Calculated properties

1. a-SiO₂ with an OH site density of 4.1 sites/nm², reaction Ru(dmbd)(CO)3 → Ru(dmbd)(CO)2* + CO (Ru(dmbd)(CO)3 = tricarbonyl(2,3-dimethylbutadiene)ruthenium) at a full inhibitor layer of bis(dimethylamino)dimethylsilane (bound by SiMe2(NMe2)2 + H* → SiC4H12N* + C2H7N; 2.1 per nm²), in-plane cell area 1.45 nm², pressure of the gas 10 Pa: transition-state theory on HSE06-D3(BJ)//r²SCAN+rVV10 (remark: not checked against measurements; one patch of a glass that a learned potential made; the slab has a lower form; with estimated vibrations) log10 of the net rate per site in s⁻¹, ignoring competing reactions (150 °C) -23.6, log10 of the net rate per site in s⁻¹, ignoring competing reactions (250 °C) -19.8, log10 of the net rate per site in s⁻¹, ignoring competing reactions (350 °C) -17.1